Computed values

According to ωB97M(2) with measured sublimation enthalpies, the net deposition reaction MoI4 (g) + 4⁄3 BH3 (g) -> Mo (s) + 4⁄3 BI3 (g) + 2 H2 (g) (remark: the same calculation in ωB97M-V missed its lab check) has a Δ_rH(298 K) of -1.71 eV. According to ωB97M(2) with measured sublimation enthalpies, the reaction Ru(PhEt)(chd)(g) + 22 O3(g) → Ru(s) + C6H6(g) + 8 CO2(g) + 22 O2(g) + 6 H2O(g) (PhEt: ethylbenzene, chd: 1,3-cyclohexadiene) (remark: the same calculation in ωB97M-V missed its lab check) has a Δ_rH(298 K) of -88.25 eV. At the ωB97M-V with measured sublimation enthalpies level, the reaction 1/3 Al(C2H5)3(g) + IrCl(CO)3(g) → Ir(s) + 1/3 AlCl3(g) + 1/2 C2H4(g) + 1/2 C2H6(g) + 3 CO(g) (remark: this method missed its lab check) shows a Δ_rH(298 K) of 0.09 eV. At the CCSD(T) with measured sublimation enthalpies level, the reaction Rh(acac)(cod)(g) + 23/4 HCHO(g) → Rh(s) + 27/4 CH2CO(g) + CO(g) + 17/4 CH4(g) (acac: acetylacetonate, cod: 1,5-cyclooctadiene) shows a Δ_rH(298 K) of 1.73 eV.